At the HISS+SOC level, tetragonal Zr-Mg-Ga compound ZrMg2Ga (I4/mmm, no. 139) shows a volume per atom of 20.5 Å^3/atom. At the SevenNet-l3i5 (machine-learned potential) level, tetragonal Sr2RuSnO6 (strontium ruthenium tin oxide) (P4/mmm, no. 123) shows a volume per atom of 13.3 Å^3/atom.